compound, space group, case, theory, remark, (0/-) thermodynamic transition level above the valence band edge [eV], (0/-) thermodynamic transition level below the conduction band edge [eV]
InGaZnO4, P2/m, "Al on Zn's site next to a vacancy of In, with its cations ordered, on the In site with 6 O neighbours at a mean 2.19 Å, net spin 2 μB at charge 0 and 1 μB at charge -1", HISS, one charge is never the lowest (negative U); the same atoms are lower as another defect; the spin is unsure; this method missed its lab check, 1.36, 2.69